{"compound": "InGa4N2As3", "space_group": "R3m", "system": "under an applied pressure of 1.5 GPa", "method": "PBEsol", "remark": "without LO-TO splitting", "maximum zone-center phonon frequency (no LO-TO splitting) [cm-1]": 612}
{"compound": "Cu2YBiO6", "space_group": "R3", "method": "PBEsol", "VRH shear modulus G [GPa]": 49.46, "Hill-averaged Young's modulus [GPa]": 132.0, "C11 [GPa]": 246.1, "C12 [GPa]": 148.5, "C13 [GPa]": 92.25, "C33 [GPa]": 132.7}
{"compound": "HfNb2Ru3N6", "space_group": "P312", "method": "PBEsol", "E_form [eV per atom]": -0.51}
{"compound": "Zn5Se4Te", "space_group": "R3m", "method": "SevenNet-0 (machine-learned potential)", "bulk elastic modulus [GPa]": 54}
{"compound": "GdTeSe2O", "space_group": "P4/nmm", "system": "+3.6% shear strain between [100] and [001]", "method": "r2SCAN", "net magnetization [Bohr magnetons per atom]": 1.40}
{"compound": "In2B4As3Sb3", "space_group": "P3m1", "method": "PBEsol", "bulk elastic modulus [GPa]": 81}
{"compound": "Sn2Si3C4Ge", "space_group": "R3m", "system": "under an applied pressure of 3 GPa", "method": "PET-OMAD-S (machine-learned potential)", "mean atomic volume [Å^3/atom]": 14.1}
{"compound": "La2Ag3Cu", "space_group": "Cm", "method": "r2SCAN", "average DOS within approximately ±0.2 eV of the Fermi level [states/eV per atom]": 0.742, "intraband plasma frequency ω_p (isotropic average) [eV]": 3.945, "direction-averaged ρλ [10⁻¹⁶ Ω m²]": 14.66}
{"compound": "Zn3CoN", "space_group": "P4/mmm", "system": "-1% uniaxial strain along [001]", "method": "SCAN+rVV10", "average DOS within approximately ±0.2 eV of the Fermi level [states/eV per atom]": 0.250, "electron spin polarization in an energy window around E_F [%]": -10.75, "largest local spin magnetic moment μ_spin [μ_B]": 0.822, "energy difference ΔE with respect to the unstrained lattice [meV per atom]": 1.174, "σ (uniaxial, tension positive) [GPa]": -2.812}
{"compound": "CuAlBr4", "space_group": "I-4", "method": "PET-MAD-S 1.6 (machine-learned potential)", "bulk elastic modulus [GPa]": 12}
{"compound": "Pt4AgTiCu4", "space_group": "Pmmm", "system": "under an applied pressure of 10 GPa", "method": "PBEsol", "mean atomic volume [Å^3/atom]": 13.2}
{"compound": "NbW4Mo", "space_group": "C2/m", "system": "under an applied pressure of 6 GPa", "method": "PET-OMAD-S (machine-learned potential)", "lowest optical phonon frequency at Γ (imaginary shown as negative) [cm-1]": 148.2}
{"compound": "In3GaAl2N6", "space_group": "P3m1", "method": "evGW@r2SCAN", "calculated lowest direct bandgap [eV]": 1.727}
{"compound": "HfAs", "space_group": "R3m", "method": "HSE06", "average DOS within approximately ±0.2 eV of the Fermi level [states/eV per atom]": 0.132}
{"compound": "Ag2InBSe4", "space_group": "I-4", "method": "PBE0-1/3", "calculated lowest direct bandgap [eV]": 2.878}
{"compound": "Zr6Ta3IrRh2", "space_group": "Cmmm", "method": "HSE06", "calculated E_g [eV]": 0.00}
{"compound": "ZrNbRuC", "space_group": "P63mc", "method": "r2SCAN-L", "average DOS within approximately ±0.2 eV of the Fermi level [states/eV per atom]": 0.569}
{"compound": "alpha-nitrogen (N)", "method": "r2SCAN+rVV10", "mean atomic volume [Å^3/atom]": 19.0}
{"compound": "Cd2YBiO6", "space_group": "R3", "method": "LDA", "calculated E_g [eV]": 1.07}
{"compound": "HfTaNbC3", "space_group": "P-3m1", "method": "HSE06", "C33 [GPa]": 584.8, "C44 [GPa]": 258.1, "ν_H": 0.195, "longitudinal sound velocity v_l (polycrystalline) [km/s]": 7.278, "polycrystalline transverse sound velocity [km/s]": 4.479, "Debye temperature from elastic wave velocities [K]": 652.7}
{"compound": "CdHgZn4Te6", "space_group": "P3m1", "method": "r2SCAN", "mean atomic volume [Å^3/atom]": 30.8}
{"compound": "RuNi2Ga3", "space_group": "P4/mmm", "method": "MVS", "average DOS within approximately ±0.2 eV of the Fermi level [states/eV per atom]": 0.365}
{"compound": "In2GaTe2Se", "space_group": "P-3m1", "system": "+1.5% (11-20) biaxial strain", "method": "SevenNet-0 (machine-learned potential)", "mean atomic volume [Å^3/atom]": 28.6}
{"compound": "HfSSe", "space_group": "C2/m", "system": "on the lattice of PtSSe", "method": "r2SCAN+rVV10", "lowest optical phonon frequency at Γ (imaginary shown as negative) [cm-1]": 58.06}
{"compound": "LaGaSeS", "space_group": "Pm", "method": "HSE06", "calculated lowest direct bandgap [eV]": 1.793}
{"compound": "PdSi", "space_group": "P4/nmm", "method": "HSEsol+SOC", "calculated E_g [eV]": 0.00, "observed": "PdSi (B31, Pnma): band gap 0 eV (a metal, no gap)"}
{"compound": "NaIrS2", "space_group": "P-3m1", "method": "DD-r2SCANH", "calculated E_g [eV]": 2.07}
{"compound": "InGa4BAs6", "space_group": "P3m1", "method": "GFN1-xTB (tight binding)", "C44 [GPa]": 22.04, "ν_H": 0.324, "hardness (Vickers, empirical estimate) [GPa]": 4.093, "longitudinal sound velocity v_l (polycrystalline) [km/s]": 4.434, "polycrystalline transverse sound velocity [km/s]": 2.262, "Debye temperature from elastic wave velocities [K]": 268.1}
{"compound": "SiC", "space_group": "Imm2", "method": "rMS-RPBEl", "calculated lowest direct bandgap [eV]": 1.884, "observed": "SiC (cubic, F-43m): smallest direct gap 6.0 eV (300 K)"}
{"compound": "ZnCd2C3N6", "space_group": "C2/m", "system": "under an applied pressure of 16 GPa", "method": "PET-MAD-S 1.6 (machine-learned potential)", "mean atomic volume [Å^3/atom]": 10.6}
{"compound": "ScZrSnN", "space_group": "P63mc", "system": "using the ScTiSnN cell parameters", "method": "HSE06", "calculated E_g [eV]": 0.00}
{"compound": "Ti3CuRh2", "space_group": "P4/mmm", "method": "BEEF-vdW", "average DOS within approximately ±0.4 eV of the Fermi level [states/eV per atom]": 1.228}